{"compound": "SnV4O12 (001)", "space_group": "C2", "system": "outermost layer O, subsurface half a layer of V and O, from the bulk band edges", "method": "HSE06", "ionization potential [eV]": 9.84}
{"compound": "Mg4W2O9 (100)", "space_group": "C2/c", "system": "outermost layer Mg2O, subsurface 2 O and W2O2, from the bulk band edges", "method": "r²SCAN+U", "electron affinity (EA) [eV]": 1.77}
{"compound": "SrSi2O5", "space_group": "Cmce", "system": "(112) surface, ending in half a plane of O over SiO2, from the bulk band edges", "method": "r²SCAN", "electron affinity (EA) [eV]": 1.41}
{"compound": "wurtzite aluminium nitride", "system": "diffusion of interstitial S, -2 charge state", "method": "r²SCAN", "remark": "r2SCAN's barrier changed by +0.35 eV from the smaller supercell to the larger, so it may not be converged in the cell's size; this method missed its lab check", "energy barrier for diffusion within the (0 0 1) plane [eV]": 1.05}
{"compound": "BaZnGaF7", "space_group": "P21/c", "system": "Tb on Ba's site", "method": "r²SCAN with HSE06 band edges", "zero-phonon energy for hole capture at a centre of charge 0 [eV]": 5.79, "relaxation energy E_rel (hole capture, initial charge 0) [eV]": 2.74, "mean energy of the phonons coupled to hole capture by a centre of charge 0 [meV]": 40, "lower-bound estimate of the Huang–Rhys parameter S for hole trapping in charge state 0": 69.2, "classical activation barrier to radiationless hole capture at a centre of charge 0 [eV]": 0.85, "peak emission energy Eem for hole capture at charge 0 (if radiative) [eV]": 3.05}
{"compound": "GdGa (110)", "space_group": "Cmcm", "system": "outermost layer Gd, subsurface Ga", "method": "r²SCAN", "isotropic surface stress f (tensile positive) [N/m]": 0.1}
{"compound": "MnCo3Ga4 (001)", "space_group": "P4/mmm", "system": "outermost layer Ga, subsurface Co, Ga, Co, Ga and Co", "method": "r²SCAN", "WF [eV]": 3.97}
{"compound": "Ni3Sn-type Mn3Sn", "system": "dilute-limit Sc incorporation", "method": "r²SCAN", "remark": "it replaces Mn", "dissolution enthalpy under solute-saturated conditions [eV]": 0.61, "solute misfit volume [Å³ per solute atom]": 8.6, "impurity magnetic moment [μB]": 0.3}